{"compound": "alpha-cristobalite SiO2", "space_group": "P41212", "method": "PBE+D3(BJ)", "energy relative to the P3121 structure [meV/atom]": 18.67}
{"compound": "AlNO4", "space_group": "P21, monoclinic", "method": "DFT-PBE", "remark": "doubtful: it includes the strain energy of another functional's geometry", "energy relative to the P3121 structure [meV/atom]": -9.24}
{"compound": "BeF2 (beryllium fluoride)", "space_group": "Fm-3m, cubic", "method": "PET-OMat-S (machine-learned potential)", "energy relative to the P3121 structure [meV/atom]": 903.2}
{"compound": "Se (selenium)", "space_group": "Pm-3m, cubic", "method": "DFT (LDA)", "remark": "doubtful: it includes the strain energy of another functional's geometry", "energy relative to the P3121 structure [meV/atom]": 72.58}
{"compound": "TiO2 (titanium dioxide)", "space_group": "P6222, hexagonal", "method": "DFT-r2SCAN", "energy relative to the P3121 structure [meV/atom]": 0.02}
{"compound": "zinc-blende HgSe", "space_group": "F-43m", "method": "MS2", "remark": "doubtful: it includes the strain energy of another functional's geometry", "energy relative to the P3121 structure [meV/atom]": -109.2}